We ran revTPSS on an Al_P× center (next to 3 Al and 1 In) in rhombohedral ordered In0.2Al0.8P0.6As0.4 (R3m) (40-atom host supercell) (remark: doubtful) and found that its M_tot per cell is 0.222 μ_B and its largest atomic spin magnetic moment is 0.030 μ_B.
We ran r2SCAN meta-GGA on a N_O center (next to 1 Ge and 2 Si) in orthorhombic ordered Ge0.5Si0.5O2 (Cmmm) (6.25% N-doped, +2% (001) epitaxial strain ({001} in tetragonal indexing)) and found that its M_tot per cell is 1 μ_B and its largest atomic spin magnetic moment is 0.617 μ_B.
We ran r²SCAN+rVV10 on a neutral Hf vacancy in HfZrO4 (P-4m2) (24-atom cell) and found that its M_tot per cell is 4 μ_B and its largest atomic spin magnetic moment is 0.658 μ_B.
When a V_Hf× center (site 2 of 2) in monoclinic ordered Hf0.5Zr0.25Ti0.25S2 (P2/m) (24-atom host supercell) is calculated with PBE+D3(BJ) (remark: doubtful: the moment doesn't fit the electron count, so bands are partly filled on this k-mesh), the M_tot per cell is 2.468 μ_B and the largest atomic spin magnetic moment is 0.255 μ_B.
When an As_Te center in a sheet of MoTe2 (12.5% As-doped) is calculated with DFT (PBEsol) (remark: doubtful: the moment doesn't fit the electron count, so bands are partly filled on this k-mesh), the M_tot per cell is 0.746 μ_B and the largest atomic spin magnetic moment is 0.109 μ_B.
When an Al_i× center in cubic AlP (32-atom host supercell) is calculated with HSE03 (remark: doubtful), the M_tot per cell is 0.244 μ_B and the largest atomic spin magnetic moment is 0.015 μ_B.
We ran r²SCAN+rVV10 on a Co_Ni center in rhombohedral NiFeSb (R3m) (on 1 of 8 sublattice sites) (remark: doubtful: the moment doesn't fit the electron count, so bands are partly filled on this k-mesh) and found that its M_tot per cell is 0.710 μ_B and its largest atomic spin magnetic moment is 3.304 μ_B.
When a Ti_Al center in hexagonal AlInO3 (P6_3/mmc) (on 1 of 8 sublattice sites) is calculated with PBE+U (remark: doubtful), the M_tot per cell is 0.450 μ_B and the largest atomic spin magnetic moment is 0.413 μ_B.
When a N_O center (next to 2 Sn and 1 Zn) in monoclinic ZnSnO3 (C2/m) (16.7% N-doped) is calculated with rSCAN, the M_tot per cell is 1 μ_B and the largest atomic spin magnetic moment is 0.583 μ_B.
We ran DFT-LDA on a neutral F interstitial in Li2Se (Immm) (under +0.5% of biaxial strain in the (110) plane, 24-atom cell) and found that its M_tot per cell is 0.900 μ_B and its largest atomic spin magnetic moment is 0.241 μ_B.
When Si substituting for Sb in CdSbS2Br (C2/m) (25% Si) is calculated with DFT (PBEsol), the M_tot per cell is 1 μ_B and the largest atomic spin magnetic moment is 0.203 μ_B.
When a Pb_In center in rhombohedral ordered In0.5Ga0.5Se (R3m) (on 1 of 7 sublattice sites) is calculated with PBE+D3(BJ) (remark: doubtful), the M_tot per cell is 0.477 μ_B and the largest atomic spin magnetic moment is 0.083 μ_B.